Calculated properties

Task: estimate the HSE06 hybrid DFT result for substitutional germanium on the indium site neighboring substitutional zinc on the indium site in bixbyite indium sesquioxide (charge +1, spin 1/2, on the In site with 6 O at a mean 2.18 Å and the In site with 6 O at a mean 2.19 Å, about C1 symmetry, nucleus: In with 6 O at 2.11 to 2.27 Å, 2.27 Å from the atom with the most spin) (remark: a lower, rearranged state exists).
Answer: indium-115 quadrupole coupling constant eQV_zz/h 169 MHz, asymmetry parameter of the electric-field-gradient (EFG) tensor 0.58, site spin magnetisation (Voronoi-cell integration) -0.005 electrons, local s-channel spin population (PAW-sphere projection) -0.003 electrons and p contribution to the site's PAW-sphere spin magnetisation -0.004 electrons

Q: What does r²SCAN on HSE06 geometries give for substitutional indium on the tin site neighboring substitutional indium on the tin site in rutile stannic oxide in P4$_2$/mnm (charge +1, spin 3/2, about C1 symmetry, nucleus: In with 6 O at 2.07 to 2.30 Å, part of the defect, 2.29 Å from the atom with the most spin) (remark: a lower, rearranged state exists; a state with opposed spins is lower; the ground state is unsure)?
A: The indium-115 quadrupole coupling constant eQV_zz/h is 198 MHz and the site spin magnetisation (Voronoi-cell integration) is -0.010 electrons.

Task: estimate the HSE06 hybrid DFT result for substitutional calcium on the gallium site neighboring substitutional indium on the gallium site in gallium(III) nitride (charge +1, spin 1, about Cs symmetry, nucleus: In with 4 N at 2.08 to 2.12 Å, part of the defect, 4.83 Å from the atom with the most spin).
Answer: indium-115 quadrupole coupling constant eQV_zz/h -73.4 MHz, asymmetry parameter of the electric-field-gradient (EFG) tensor 0.55 and site spin magnetisation (Voronoi-cell integration) 0.000 electrons